First-principles data

rev-vdW-DF2 gives the band of the O-H stretch of weakly hydrogen-bonded OH bonded to Si (one mode per cell) at the reacting site before the step O-SiMe3* + MgCp2 → O-Mg(C5H5)* + Si(C5H5)Me3 (earlier: SiMe3(NMe2) binds at O-H and loses NMe2 as HNMe2) on SiO2(101) (α-cristobalite, 4.9 single silanols/nm²) (1.6 nm² cell) (remark: such values missed their lab check in r2SCAN+rVV10) a harmonic wavenumber of 3618 cm-1.